Within rev-vdW-DF2, Ti(CH3CH(CH2)CH3)CpCl2 adsorbed on Al-terminated Al3Ti(110) is found to have a net Bader charge on the adsorbate of -1.92 e, a work function change on adsorption (one adsorbate per 1.87 nm²) of -0.21 eV and a highest harmonic wavenumber of the adsorbate of 3137 cm-1.

Within r2SCAN+rVV10, InMe3 adsorbed on bare Al(111) (not dissociated, surface concentration 0.91E14 cm-2) (remark: at best metastable, as a reacted form is lower in r2SCAN+rVV10; some Bader basins are ill defined) is found to have a net Bader charge on the adsorbate of -0.25 e.

BMe3 adsorbed on Si(100)-(2×1), with one OH and one H on each dimer, and every OH on the same side of the row (not dissociated, surface concentration 0.85E14 cm-2) was studied in r2SCAN+rVV10, where its net Bader charge on the adsorbate equals -0.05 e and its vacuum level shift on adsorption equals 0.45 eV.

Within rev-vdW-DF2, Mo((CH3)3CN)2(CH3NCH2)(N(CH3)2) adsorbed on Mo(110) precovered with 4.6 CN per nm² (cell cross-section 1.75 nm^2) (remark: the layer rearranges into a higher form than its reference, and a lower one may exist) is found to have a net Bader charge on the adsorbate of -1.22 e, a work function change on adsorption of -0.92 eV and a highest harmonic wavenumber of the adsorbate of 3087 cm-1.